According to HSE06 hybrid DFT, H interstitial in amorphous In-Si-Zn-O (In:Si:Zn = 3:1:2) (mean over sites) (remark: a learned potential made the glass; not checked against measurements; in r2SCAN it would probably ionise first at some sites; a larger cell would probably lower r2SCAN's barrier at some sites) has a lowest single-hop barrier from metal-bound H to hydroxyl, charge state -1 of 1.04 eV. According to r2SCAN meta-GGA, Co-for-Si substitution at the (101) twin interface in MnP-type NiSi (substituting for Si 1.8 Å from the boundary plane, one solute atom per 1.01 nm²) (remark: not checked against measurements) has an energy of the segregated solute minus that of the solute on a substitutional site in bulk NiSi of -0.01 eV. At the r2SCAN meta-GGA level, an O atom (bonded to 1 In, 1 Ga and 2 Zn; 2.49 Å from the defect) at interstitial H (charge -1; as H on metal; nearest metals Zn at 1.7 Å, Ga at 1.9 Å, Ga at 2.8 Å, In at 2.8 Å and Zn at 2.9 Å) in amorphous multicomponent oxide with In, Ga and Zn cations in a mole ratio of 1:3:6 (remark: not checked against measurements; a learned potential made the glass; usually not the lowest form at this charge; without the cell's charged background, about 0.2 eV higher per unit of positive charge; with the core hole its sign may differ) shows an initial-state ΔBE(O 1s) vs. the O mean in the defect-free film of 0.30 eV and a change in the atom's initial-state O 1s binding energy on introducing the defect of -0.11 eV. According to HSE06 hybrid DFT, a regular Al-O bond near the interface of Al2O3-covered Ge(001) (0.9 Å into the amorphous Al2O3 from interface 1, the upper (001) face of Ge against Al2O3, total charge 0, reaction: Al-O + HF → Al-F + H-O) (remark: one path at one site in one model; the end is hardly a minimum; not checked against measurements) has a final-state energy, EFS, with the bare neutral site and HF in the gas phase as the energy zero of 0.78 eV. At the LAK on r2SCAN geometries level, an In atom (with a share of the trapped electrons; neighbours O at 2.11, 2.22, 2.35, 2.45 and 2.49 Å; nearest metal In at 2.74 Å; 5.95 Å from the defect) at interstitial H (charge -1; as a hydroxyl; nearest metals Ga at 2.3 Å, Zn at 2.5 Å, Zn at 3.0 Å, In at 3.2 Å and Zn at 3.4 Å) in amorphous multicomponent oxide with In, Ga and Zn cations in a mole ratio of 1:3:2 (remark: such values missed their lab check, which had only other elements; a learned potential made the glass; metals trap two of the electrons, and in HSE06 such forms are almost never as stable as charge +1) shows a nuclear quadrupole interaction constant C_Q(¹¹⁵In) of -432 MHz and a ηQ of 0.73. At the r2SCAN molecular dynamics level, one impact of a neutral 5 eV Cl atom on free-standing single-layer graphene (incident along the normal, on a line that passes 1.10 Å from C at the top and 1.11 Å from C at the top, slab at 0 K) (remark: not checked against measurements; one trajectory, not a mean) shows an energy along the normal that the reflected Cl lacks to escape of 0.04 eV and a lateral kinetic energy of the reflected Cl (as it comes clear) of 0.2 eV. According to RPBE//rev-vdW-DF2, HCHO* → HCO* + H* on Ru(0001) precovered with 11.8 O/nm² (1.02 nm² cell) (remark: the barrier may be too high, as the path starts above the reactants' lowest state) has a reverse reaction barrier with respect to separately adsorbed products of 0.65 eV and a transition-state energy relative to that on the clean surface, both referenced to the gas phase of 1.54 eV. At the DD-r2SCAN level, N on O's site next to Ta on Hf's site in monoclinic HfO2 (P21/c) (on the O site with 4 Hf neighbours at a mean 2.20 Å, net spin 1 μB at charge +1 and 0 μB at charge 0, in a metastable form at charge +1) (remark: one charge is never the lowest (negative U); the host also self-traps holes; such values missed their lab check) shows an Eem^vert (h⁺ capture, initial q = 0) of 0.50 eV and a vertical hole photoionization energy of the defect in charge state +1 of 3.09 eV. At the r2SCAN meta-GGA level, the zinc-carbon pair (Zn_Si–C_i) in Si (net spin 0 μB at charge 0 and 1 μB at charge -1, in a metastable form at charge 0) (remark: the same atoms are lower as another defect; such barriers missed their lab check, and real ones can be far lower) shows a ΔEb for electron capture, q = 0 (classical, from potential energy curves along the configuration coordinate) of 0.67 eV, a Marcus barrier for electron capture in charge state 0 of 0.56 eV, a hole capture barrier Eb (classical, CCD, initial charge state q = -1) of 0.61 eV and a Marcus barrier for hole capture in charge state -1 of 0.43 eV. At the r2SCAN ΔSCF on r2SCAN+rVV10 geometries level, a C atom (bonded to H and 2 C; one of 3 alike) of intact adsorbed Pt(MeCp)Me3 on clean TiN(100) (coverage 0.86 per nm²) (remark: not checked against measurements; partly dissociated, with a bond stretched by over 18%) shows a core-level C 1s binding-energy shift (relative to C bonded to H, 2 C and Pt in gaseous Pt(MeCp)Me3, a mean over 3 such atoms, after adding the adsorbate-free surface's work function) of -2.86 eV, an initial-state part of the C 1s shift (relative to C bonded to H, 2 C and Pt in gaseous Pt(MeCp)Me3, a mean over 3 such atoms, after adding the adsorbate-free surface's work function) of -1.20 eV and a final-state (screening) part of the C 1s shift (relative to C bonded to H, 2 C and Pt in gaseous Pt(MeCp)Me3, a mean over 3 such atoms, after adding the adsorbate-free surface's work function) of -1.66 eV. According to HSE06 hybrid DFT, arsenic at the oxygen position (AsO) in OZn (net spin 1 μB at charge +2 and 2 μB at charge +1, in a metastable form at charge +2) (remark: one charge is never the lowest (negative U); a lower electronic state was found; from an extrapolated curve; such barriers missed their lab check, and real ones can be far lower) has a ΔEb for electron capture, q = +2 (classical, from potential energy curves along the configuration coordinate) of 1.24 eV. According to ωB97M-V/SMD//B3LYP-D4, the aqueous cleavage of the B-O bond of B(OH)F-OSi(OH)3 (a cluster model of borosilicate glass) by F⁻ with NH4⁺ (3 further explicit waters, etchant at 1 mol/L, its parts already together, associative path) (remark: this method missed its lab check; in ωB97M-V/SMD it lies below a neighboring minimum, so is no barrier from that side) has a Gibbs energy of activation Δ‡G for TS1 measured from the isolated reactants (formation of the B-F bond, 25 °C) of 9.3 kJ mol⁻¹ and a G_rel of the 2nd TS (H transfer, 25 °C, reference: reactants at infinite separation) of 29.8 kJ mol⁻¹. At the r2SCAN + harmonic transition-state theory level, an O vacancy near the interface of nitrided SiO2 on the polar faces of 4H-SiC (0.6 Å into the amorphous SiO2 from interface 2, the C face, (000-1), of 4H-SiC against nitrided SiO2, total charge 0, reaction: Si-C + H2 → Si-H + H-C) (remark: one path at one site in one model; may include a change elsewhere in the stack; only H's modes are counted; no tunnelling; not checked against measurements) shows a H/D KIE for the reverse step at 125 °C of 3.1 and a H/D KIE for the reverse step at 400 °C of 2.1. According to rev-vdW-DF2 with HSE06 band edges, Ge on Al's site in InAl3P4 (P-43m) (an ordered alloy, with the pure elements as reservoirs) (remark: not checked against measurements) has an E_form (EF at midgap) of 1.50 eV and a favoured charge state with the Fermi energy at the middle of the band gap of 1 e. At the transition-state theory with Eckart tunneling on r2SCAN-D4//ωB97X-D3(BJ) level, the gas-phase ligand-exchange reaction GeH3CH3 + Al(CH3)3 → GeH2(CH3)2 + AlH(CH3)2 (remark: not checked against measurements) shows a log10 k at 100 °C (high-pressure limit, k in cm³ molecule⁻¹ s⁻¹) of -27.9, a log10 k at 200 °C (high-pressure limit, k in cm³ molecule⁻¹ s⁻¹) of -25.1, a log10 k at 300 °C (high-pressure limit, k in cm³ molecule⁻¹ s⁻¹) of -23.2 and a log10 k at 400 °C (high-pressure limit, k in cm³ molecule⁻¹ s⁻¹) of -21.9. According to HSE06 on r2SCAN+rVV10 geometries, planar-constrained hexagonal h-GaN with 25% of the cations replaced by Mg and 25% by Ge (stress-free, one quasi-random Ga24Mg12Ge12N48 cell) (remark: not checked against measurements) has a ΔE_VBM with respect to the wurtzite phase (aligned at anion sites) of 0.33 eV and a ΔEc relative to wurtzite (anion-aligned) of -0.17 eV. At the LAK on r2SCAN geometries level, an O atom (bonded to 3 In and 1 Ga; 3.88 Å from the defect) at interstitial H (charge -1; as H on metal; nearest metals Ga at 1.7 Å, In at 2.0 Å, Ga at 2.6 Å, In at 3.6 Å and Ga at 3.7 Å) in In-Ga-O in the amorphous phase (In:Ga at. ratio 3:1) (remark: such values missed their lab check; a learned potential made the glass; usually not the lowest form at this charge) shows a nuclear quadrupole coupling constant C_Q of ¹⁷O of 2.37 MHz. According to HSE06 hybrid DFT, the hafnium-zinc pair (HfAl–ZnAl) in α-Al2O3 (R-3c, no. 167) (charge -1, spin 1/2, about C1 symmetry, nucleus: Al with 6 O at 1.81 to 2.00 Å, 3.27 Å from the atom with the most spin) has a ²⁷Al quadrupolar coupling constant of -3.85 MHz, a quadrupolar asymmetry parameter ηQ of 0.76, a Voronoi spin population of the atom of 0.007 electrons, a net s-electron spin within the atom's projector augmented-wave sphere of 0.001 electrons, an atomic p spin population ρp (PAW sphere) of 0.001 electrons and an integrated d spin density inside the atomic PAW sphere of 0.002 electrons. According to LAK on r2SCAN geometries, an O atom (bonded to 3 In at 2.06 to 2.18 Å) in amorphous In-Zn oxide (In:Zn = 5:1) (defect-free, quenched sample 3) (remark: such values missed their lab check; a learned potential made the glass) has a nuclear quadrupole coupling constant C_Q of ¹⁷O of 4.81 MHz. According to r2SCAN+rVV10, polar orthorhombic (Pca21) ZrO2 with Y on 3.12% of the cation sites and V on 3.12% of the cation sites (stress-free, one quasi-random Zr30YVO64 cell, uniform polarization reversal with oxygen crossing the cation planes, through Pbcm) (remark: not checked against measurements) has an activation barrier for ferroelectric switching of 124.5 meV per formula unit, an energy of the switched state relative to the initial state, with the dopant sites unchanged of -0.8 meV per formula unit and a ½ΔP on switching, c-axis component of 71.2 μC cm⁻². According to binary-encounter-Bethe (BEB) theory on G0W0 levels//ωB97X-D3(BJ), gaseous WF2Cl4 (name: tetrachlorodifluorotungsten) (remark: not checked against measurements) has a total EI cross section (12 eV) of 0.0620 Å², a total EI cross section (15 eV) of 1.96 Å², a total EI cross section (20 eV) of 6.41 Å², a total EI cross section (30 eV) of 12.8 Å², a total EI cross section (50 eV) of 18.3 Å² and a total EI cross section (70 eV) of 19.6 Å². At the r2SCAN+rVV10 level, a neutral Bi atom on Ge's site in chlorine-covered germanium (110) surface (1.36 nm² cell) (remark: includes the strain of a crowded layer) shows an average Bi–host bond length in the topmost atomic layer of 2.81 Å, an average Bi–host bond length for Bi in the second atomic layer of 2.77 Å, an average Bi–host bond length for Bi in the third atomic layer of 2.73 Å, a mean Bi-host bond length, fourth atomic layer of 2.72 Å, an average Bi–host bond length for Bi in the sixth atomic layer of 2.71 Å and a mean bismuth–host bond length in the top atomic layer without the Cl on that site of 2.71 Å. At the r2SCAN meta-GGA level, an O atom (bonded to 2 Zr at 2.13 to 2.31 Å and 2 Hf at 2.17 to 2.30 Å; 3.5 Å from the defect's centre; 4.1 Å into the orthorhombic Hf0.5Zr0.5O2 from the electrode's outer plane that the polarization points away from) at interstitial H (1.5 Å into the orthorhombic Hf0.5Zr0.5O2 from the electrode's outer plane that the polarization points away from) in a stack of Hf0.5Zr0.5O2 (orthorhombic) between two W(001) contacts (remark: one small model of the interface) shows a Bader atomic charge QB(O) in the electronic ground state of -1.38 e and an electron gain Δn at the core-hole site (bands within ~1 eV of EF) of 0.00. At the rev-vdW-DF2 with spin-orbit coupling level, an antiparallel bilayer of CdI2-type ZnCl2 on GaS in AbbA CbA stacking (sites lettered from the bottom, anions in capitals, strained to a common lattice) (remark: not checked against measurements) shows a valence band edge Ev relative to the upper vacuum level (at fractional position 0.27 along the line from Γ to K) of -6.349 eV, a share of the VBM partial charge density in layer 1 from the bottom of 96 %, a share of the VBM partial charge density in layer 2 from the bottom of 4 %, a vacuum-aligned CBM at M (top-side vacuum reference) of -3.891 eV, a projected weight of the lowest-energy conduction band state on layer 1 from the bottom of 87 % and a projected weight of the lowest-energy conduction band state on layer 2 from the bottom of 13 %.